{"formula": "BaHgTeS", "sg": "Cmc21", "xc": "vdW-DF-cx", "ρ [g/cm³]": 6.72, "energy relative to the most stable decomposition products [meV per atom]": 1}
{"formula": "TaTc", "sg": "Pm-3m", "xc": "r2SCAN", "ρ [g/cm³]": 14.52, "energy relative to the most stable decomposition products [meV per atom]": -181, "energy of cohesion [eV atom⁻¹]": 7.69, "total density of states (TDOS) at E_F [per eV per atom]": 0.21}